Calculated properties

When Cd₂ZnF₆ (P-3m1, No. 164) is calculated with DFT-LDA, the mean clamped-ion dielectric constant is 3.243, the n_avg (long-wavelength limit, mean over directions) is 1.801 and the double refraction (ne − no) is 0.043.

We ran r²SCAN+D4 on Ga2Al2PAs3 (Fmm2) (+0.75% biaxial strain in the (001) plane) and found that its strain energy Es is 0.978 meV/atom and its average in-plane stress (tensile positive) is 0.942 GPa.

We ran PET-MAD-S 1.6 (machine-learned potential) on SrAgF₄ (I4/mcm, No. 140) and found that its lowest zone-center optical phonon frequency (negative if imaginary) is 89.30 cm⁻¹.

We ran GGA-PBEsol on MoPt4 (I4/m) and found that its electrical resistivity at 300 K is 23.5 uOhm cm.